Computed values

Compound	Symmetry	Functional	Energy of formation [eV per atom]
rhombohedral Cd1 Ga1 Nb3 Ti3	R3	r²SCAN+rVV10	-0.1